DFT results

Crystal; Symmetry; Case; Method; Remark; Result
HZO; Pc; scandium-for-hafnium substitution, polar orthorhombic phase, Hf and Zr in alternate (001) planes, charge -1, atom: Hf with 7 O at 2.05 to 2.26 Å, 3.5 Å from the defect; HSE06 ΔSCF on r²SCAN geometries; "such values missed their lab check, which had only other elements; the frozen core may make Hf's shifts 10 to 20% too large"; Hf 4f core-electron binding energy shift (ΔCEBE) relative to the pristine lattice -0.21 eV
amorphous SiO2 with an amorphous HfO2 overlayer (model #2); -; "Hf atom (bonded to 7 O at 2.08 to 2.42 Å; 6.0 Å into the amorphous HfO2 from the interface) in a stack"; r²SCAN ΔSCF on HSE06 geometries; "atoms' shifts narrowly missed their lab check; one small model of the interface; the frozen core made Hf's shifts 21% too large in test molecules"; Hf 4f XPS peak shift towards higher binding energy from the average position inside the amorphous HfO2 -0.06 eV
TiN(001)/monoclinic HfO2(010)/TiN(001) capacitor with excess oxygen (3.7 atoms/nm²); -; "Hf atom (bonded to 5 O at 1.94 to 2.14 Å; 2.0 Å from the defect's centre; 3.2 Å into the monoclinic HfO2(010) from the electrode's outer plane) at an O vacancy (2.0 Å into the monoclinic HfO2(010) from the electrode's outer plane) in a stack"; r²SCAN ΔSCF; "atoms' shifts narrowly missed their lab check; one small model of the interface; includes a wider rearrangement of the stack; atoms move off their sites; the defect has rebonded away from its first site; the shift's zero is unsure by a few tenths of an eV; the frozen core made Hf's shifts 21% too large in test molecules"; binding-energy shift of the Hf 4f photoelectron line from its mean position in defect-free m-HfO2(010) at 3–5.5 Å from the metal -0.19 eV
monoclinic hafnium oxide; P2_1/c; carbon–carbon defect pair (C_{O}–C_{O}), charge -2, on the O site with 4 Hf at 2.14 to 2.25 Å and the O site with 3 Hf at 2.04 to 2.14 Å, atom: Hf with 5 O at 2.03 to 2.48 Å and 2 C at 2.11 to 2.17 Å, 2.1 Å from the defect; HSE06 ΔSCF on r²SCAN geometries; "such values missed their lab check, which had only other elements; the frozen core may make Hf's shifts 10 to 20% too large"; Hf 4f core-electron binding energy shift (ΔCEBE) relative to the pristine lattice -2.13 eV
a-HfO2-coated a-Al2O3; -; "Hf atom (bonded to 5 O at 1.95 to 2.26 Å; 2.1 Å from the defect's centre; 0.4 Å into the amorphous HfO2 from the interface) at an O vacancy (charge 0; 0.3 Å into the amorphous Al2O3 from the interface) in a stack"; PBEsol ΔSCF on HSE06 geometries; "atoms' shifts narrowly missed their lab check; one small model of the interface; the frozen core made Hf's shifts 21% too large in test molecules"; "Hf 4f XPS peak shift toward higher binding energy from the average position inside the amorphous HfO2 before the defect is introduced -0.40 eV; initial-state part of ΔE_B(Hf 4f) w.r.t. the mean E_B of interior sites in amorphous HfO2 with the defect absent -0.25 eV; Hf 4f binding energy shift arising from final-state effects, relative to the average line inside the amorphous HfO2 in the absence of the defect -0.15 eV"
Si(001)–HfO2 interface; -; "Hf atom (bonded to 5 O at 1.99 to 2.25 Å; 2.0 Å from the defect's centre; 2.7 Å into the amorphous HfO2 from the interface) at an O vacancy (charge 0; 4.2 Å into the amorphous HfO2 from the interface) in a stack"; PBEsol ΔSCF on HSE06 geometries; "atoms' shifts narrowly missed their lab check; one small model of the interface; without the defect, a final state kept from drawing electrons into an empty level; the frozen core made Hf's shifts 21% too large in test molecules"; "ΔBE (Hf 4f, same atom, with defect minus without) -0.54 eV; contribution of initial-state effects to the hafnium 4f XPS shift compared with the same atom without the defect -0.05 eV; final-state component of the Hf 4f CLS vs. the same atom in the defect-free cell -0.49 eV"